1. trigonal ordered Hf0.75Ti0.25P (space group P3m1, trigonal): DFT-PBEsol formation energy -1.34 eV/atom
2. cinnabar-type HgSe, under +3.6% shear between [11-20] and [1-100]: HSE06+D3(BJ) calculated smallest direct gap 1.489 eV, hole mass (harmonic mean over directions) 0.750 m_e, median energy of the optical transitions 4.244 eV [experiment: unstrained HgSe (F-43m): band gap = 0.0 eV (zero-gap material); unstrained HgSe (zinc blende, F-43m): hole mass = 0.78 m_e (single value)]